Computed values

monoclinic ordered CdI0.5Cl1.5 (No. 12) | r2SCAN+rVV10 | mean Bader basin volume (Cd): 16.6 Å³ | mean Bader basin volume (I): 42.1 Å³ | mean Bader basin volume (Cl): 30.7 Å³
Ba5Sr2Ca12 (P-1) | DFT-r2SCAN | formation energy: 0.05 eV/atom
hexagonal PdNiSi (No. 189) | DFT-r2SCAN | electrons per atom (filled shells, Ni 3d): 8.9 | band centre from the Fermi level (filled shells, Ni 3d): -2.13 eV | electrons per atom (filled shells, Pd 4d): 9.3 | band centre from the Fermi level (filled shells, Pd 4d): -3.88 eV | electrons per atom (filled shells, Si 3p): 2.9 | band centre from the Fermi level (filled shells, Si 3p): -4.52 eV
monoclinic In3Pt2MgBa2 (No. 8) | DFT-r2SCAN | states at the Fermi level: 0.43 per eV per atom